DFT results

- CsRb3Cd2Sn2 [Pm], neutral Sn vacancy (8-fold site), 32-atom cell, from the pure elements: r2SCAN (remark: doubtful) energy of formation 1.91 eV
- ordered Mg0.5Zn0.5Ga3 [P4/mmm], neutral Ga vacancy (next to 8 Ga and 4 Mg), vs. pure elements, 32 atoms/cell: AM05 (remark: doubtful: it includes the strain energy of another functional's geometry) energy of formation 0.33 eV
- In4Ga2As3Sb3 [P1], neutral Ga-on-Sb antisite (next to 1 Ga and 3 In), 36-atom cell, from the pure elements: PET-MAD-S 1.6 (machine-learned potential) energy of formation 1.21 eV
- Ta2TiPt2Se10 [P1], neutral Se vacancy (site 3 of 10), vs. pure elements, 30 atoms/cell: r2SCAN+rVV10 (remark: doubtful: it includes the strain energy of another functional's geometry) energy of formation 1.84 eV
- KLiZnTe2 [I-4m2], neutral K vacancy, vs. pure elements, 25 atoms/cell: LDA (remark: doubtful: it includes the strain energy of another functional's geometry) energy of formation 3.12 eV
- NaRuBi2O6 [R3], neutral Bi vacancy (site 1 of 2), vs. pure elements, 30 atoms/cell: HSE06 (remark: doubtful: it includes the strain energy of another functional's geometry) energy of formation 4.80 eV
- RuCoCu2Al6 [P3m1], neutral H interstitial, 30-atom cell, from the pure elements: PET-OMat-S (machine-learned potential) energy of formation 0.06 eV
- Sc3FeGa3Sn2 [P-62m], neutral Fe-on-Ga antisite defect, vs. pure elements, 27 atoms/cell: PET-OMat-S (machine-learned potential) energy of formation 0.76 eV
- ZrVSe4 [P21], neutral V vacancy, 24-atom cell, from the pure elements: PBEsol energy of formation 2.22 eV
- BaMnRhP2 [I-4m2], neutral P-on-Mn antisite defect, vs. pure elements, 25 atoms/cell: HSE06 (remark: doubtful: it includes the strain energy of another functional's geometry) energy of formation 0.38 eV
- PdF5 [C2/c], neutral F self-interstitial, 36-atom simulation cell, Pd-rich chemical potentials: LDA (remark: doubtful: it includes the strain energy of another functional's geometry) energy of formation 1.39 eV
- Ir2CoAl4 [R-3m], neutral Al vacancy (11-fold site), vs. pure elements, 28 atoms/cell: r2SCAN+rVV10 energy of formation 3.88 eV
- Ca3LaSn12 [P4/mmm], neutral Sn-on-Ca antisite defect (site 2 of 2), vs. pure elements, 32 atoms/cell: PET-OMat-S (machine-learned potential) energy of formation 2.16 eV
- Ag5Al [P4/mmm], neutral Ag vacancy (site 3 of 3), 24-atom simulation cell, Ag-rich chemical potentials: PET-MAD-S 1.6 (machine-learned potential) energy of formation 0.85 eV
- Sr3Pt8Zn [Cm], neutral Pt vacancy (site 2 of 4), vs. pure elements, 36 atoms/cell: r2SCAN energy of formation 2.16 eV
- Na5CuO2Te [P4/mmm], neutral Na vacancy (14-fold site), vs. pure elements, 36 atoms/cell: HSE06 (remark: doubtful: it includes the strain energy of another functional's geometry) energy of formation 3.08 eV
- ordered W0.5Mo0.5S1.5Se0.5, neutral S vacancy (site 3 of 3) in a sheet, vs. pure elements, 36 atoms/cell: r2SCAN energy of formation 3.27 eV
- ordered Mg0.2Hg0.4Zn0.4Te [Cm], neutral Zn-on-Hg antisite defect (site 1 of 2), vs. pure elements, 30 atoms/cell: PET-MAD-S 1.6 (machine-learned potential) energy of formation -0.81 eV
- Cd3Zn4S4Se3 [R3m], neutral O interstitial, vs. pure elements, 42 atoms/cell: r2SCAN+D4 energy of formation 0.26 eV
- BaZn2GeSi [I4mm], neutral Ge vacancy, vs. pure elements, 25 atoms/cell: r2SCAN+SOC energy of formation 1.77 eV
- YPt5As [P4/mmm], neutral Pt vacancy (10-fold site), vs. pure elements, 28 atoms/cell: PBEsol energy of formation 1.29 eV
- K2Ag2ZrS4 [C2], neutral Zr-on-Ag antisite (site 1 of 2), 36-atom cell, from the pure elements: AM05 (remark: doubtful: it includes the strain energy of another functional's geometry) energy of formation -0.04 eV
- In2Ga2Al3Sb7 [P1], neutral Sb-on-Al antisite defect (site 2 of 3), vs. pure elements, 28 atoms/cell: PBEsol energy of formation 1.60 eV
- A-site-ordered perovskite LuFe4Cu3O12, neutral O vacancy, vs. pure elements, 40 atoms/cell: r2SCAN+rVV10 (remark: doubtful: it includes the strain energy of another functional's geometry) energy of formation 2.67 eV